DFT results

formula	symmetry	functional	remark	energy relative to the composition-weighted average of ScFe$_{2}$SiC and ScFe$_{2}$GeC in their Cmcm forms [meV/atom]
ordered ScFe$_{2}$Si$_{0.5}$Ge$_{0.5}$C	Amm2, orthorhombic	rev-vdW-DF2	doubtful: it includes the strain energy of another functional's geometry	-2.656